Simulation summary

1. monoclinic AlNbO$_{4}$ in No. 12: HSE06 formation energy -2.95 eV per atom
2. Y9Al5S21 in R3: HSE06 formation energy -1.94 eV per atom